First-principles data

HSE06 hybrid DFT gives interstitially incorporated H close to where the HfO₂/SiO₂ stack meets a strained Si₀.₇₅Ge₀.₂₅(001) layer pseudomorphic to Si (in amorphous SiO₂, 1.3 Å from interface 1, where the upper (001) face of Si₀.₇₅Ge₀.₂₅ meets SiO₂, in charge state +1 bonded to 1 Si, in charge state -1 to 1 Si) (remark: one site in one model; one charge is only metastable; its rebonding leaves an atom further out short of a bond; not converged with the cell's size; this method missed its lab check) a +1/-1 CTL relative to the Si₀.₇₅Ge₀.₂₅ VBM of -0.02 eV, a trap level (+1/-1) below E_C of Si₀.₇₅Ge₀.₂₅ of 0.93 eV, a (+1/-1) charge transition level above the VBM of amorphous SiO₂ of 4.11 eV, a (+1/-1) charge transition level below the CBM of amorphous SiO₂ of 3.36 eV, a (+1/-1) charge transition level above the VBM of amorphous HfO₂ of 3.44 eV and a (+1/-1) charge transition level below the CBM of amorphous HfO₂ of 2.12 eV. HISS predicts that a Si dangling bond (backed by two Si and one O) with As in place of the Si near the interface of SiO2 on Si0.75Ge0.25(001) strained to Si (at a depth of 0.8 Å in the Si₀.₇₅Ge₀.₂₅ from interface 2) (remark: one site in one model; one charge is only metastable; the same calculation in HSE06 missed its lab check) has a 0/-1 CTL relative to the Si₀.₇₅Ge₀.₂₅ VBM of 2.33 eV, a 0/-2 CTL relative to the Si₀.₇₅Ge₀.₂₅ VBM of 2.00 eV and a -1/-2 CTL relative to the Si₀.₇₅Ge₀.₂₅ VBM of 1.67 eV. r2SCAN meta-GGA predicts that a Si vacancy with added 3 H near the interface of pseudomorphic Si0.75Ge0.25 on Si(001) (z = 3.4 Å into Si, with z = 0 at interface 1) (remark: one site in one model; one charge is only metastable; the same calculation in HSE06 missed its lab check) has a +1/0 CTL relative to the Si₀.₇₅Ge₀.₂₅ VBM of -0.23 eV.